DFT results

Y₂Ni₄Ge₃Sb (space group P-4m2, tetragonal) | DFT-r2SCAN | ε″ (interband, 0.5 eV) 53 | ε″ (interband, 0.75 eV) 32 | ε″ (interband, 1 eV) 24 | ε″ (interband, 1.25 eV) 20 | ε″ (interband, 1.5 eV) 16 | ε″ (interband, 2 eV) 12
C₂₄H₃₀Fe₄O₁₄ (space group P-1, triclinic) | r²SCAN+rVV10 | DOS effective mass md* of the conduction band 7.8 m_0 | effective density of states for electrons at T = 300 K 5.4e+20 cm⁻³ | gap to the next-higher conduction band in the same spin channel 0.21 eV | hole effective mass 29 m_0 | hole DOS effective mass 11 m_0 | valence-band effective DOS at 300 K 9.3e+20 cm⁻³
BaCoCm2S5 (space group I4/mcm) | DFT-HSE06 | calculated VBM–CBM gap 1.93 eV
NiPdGa (space group Pnma) | DFT-r2SCAN | stiffness coefficient c44 67.7 GPa | stiffness coefficient c55 33.8 GPa | stiffness coefficient c66 74.2 GPa
C₁₀H₂₂Cl₄N₂Pt (space group P2₁/c, monoclinic) | r²SCAN with spin–orbit coupling | energy separation of the spin-split valence bands 0.00 meV | α (VB spin splitting) 0.00 eV Å | conduction-band spin splitting 0.00 meV | CB spin-splitting coefficient α 0.00 eV Å
K₄SnSb₂F₁₄ (space group P-1, triclinic) | DFT-r2SCAN | calculated VBM–CBM gap 4.82 eV
Zr₄CoGa₁₂ (space group Im-3m, cubic) | DFT-r2SCAN | real part of the dielectric function at 633 nm -2.1 | imaginary dielectric function ε2(633 nm) 20
Sr2ScUO6 (space group P21/c) | r²SCAN+U | DOS effective mass md* of the conduction band 1.8 m_0 | effective density of states for electrons at T = 300 K 6.1e+19 cm⁻³ | gap to the next-higher conduction band in the same spin channel 0.00 eV | absolute energy difference between the majority- and minority-spin conduction band edges 0.18 eV | hole DOS effective mass 32 m_0 | valence-band effective DOS at 300 K 4.6e+21 cm⁻³
Sc6Sn2P (space group P-62m) | DFT-r2SCAN | mean atomic volume 21.8 Å3/atom
FeCoGaSi (space group F-43m, cubic) | DFT-r2SCAN | plasma energy 3.78 eV | √⟨v_F²⟩ 5.41 ×10⁵ m/s | bulk resistivity × electron mean free path 20.4 ×10⁻¹⁶ Ω m²
CeEuPt₂Ge₄ (space group Amm2, orthorhombic) | DFT-r2SCAN | Eu 4f PDOS per atom integrated over occupied states 6.8 | Eu 4f-band center vs. EF (occupied states) -0.37 eV | Pt 5d PDOS per atom integrated over occupied states 8.9 | Pt 5d-band center vs. EF (occupied states) -4.17 eV | Ge 4s PDOS per atom integrated over occupied states 1.4 | Ge 4s-band center vs. EF (occupied states) -8.96 eV
DyMnO3 (space group P63cm) | r²SCAN+U (remark: 4f levels left out) | E_above_hull 0.0 meV/atom | ρ 7.10 g cm⁻³ | total magnetic moment without the 4f contribution 1.33 μB per formula unit
InTaSe₄ (space group C2/m, monoclinic) | r²SCAN+rVV10 | dNN(Ta–Se) 2.59 Å | dNN(In–Se) 2.67 Å
NaMoO₂(AsO₄) (space group Pca2₁, orthorhombic) | DFT-r2SCAN | E_above_hull 0.0 meV/atom | cohesive energy (E_coh) 4.80 eV atom⁻¹ | ρ 3.85 g cm⁻³
Rb₃La₂AcTe₆ (space group C2/m, monoclinic) | r²SCAN+rVV10 | me* along b 0.53 m_0 | electron effective mass at 3° from the a axis 0.54 m_0 | electron mass 3° off the ab-plane normal 0.68 m_0
NaLi₆TaO₆ (space group R-3m, rhombohedral) | DFT-r2SCAN | Eg (r2SCAN, no SOC) 4.57 eV